crystal  system  functional  remark  incorporation energy relative to the isolated gas species (negative if bound) [eV]
organosilicate glass (SiCOH) with CH3/Si = 1/3 (Si30C10O55H30 model)  one CO2 molecule, most stable site in a single supercell, center 2.47 Å from the nearest unperturbed host atom, shortest guest–host distance d(C–H) = 2.62 Å  PBE0-D3(BJ) on r²SCAN+rVV10 geometries  not checked against measurements; the glass is a bond-switching model  -0.33